DFT results

Ag3S8Zr3 (No. 166), Hf incorporated on the Zr sublattice, 1 in 6 by r2SCAN → lattice constant a 7.589 Å, lattice constant c 18.84 Å, mean distance from the doped site to its 6 nearest neighbours 2.551 Å, change in volume per atom -0.157 %
GaIn7S2Se6 (No. 156), Cd incorporated on the In sublattice (site 2 of 7), 1 in 21 by r2SCAN+D3(BJ) → lattice constant a 3.963 Å, lattice constant c 33.06 Å, mean distance from the doped site to its 4 nearest neighbours 2.611 Å, change in volume per atom -0.321 %
NiAu7 (Fm-3m), Pt substituting for Au (next to 10 Au and 2 Ni), 1 in 28 by r2SCAN → lattice constant a 8.104 Å, mean distance from the doped site to its 12 nearest neighbours 2.842 Å, change in volume per atom -0.491 %
Al8As5PSb2 (No. 8) by PBEsol → lattice constant a 26.75 Å, lattice constant b 4.078 Å, lattice constant c 7.064 Å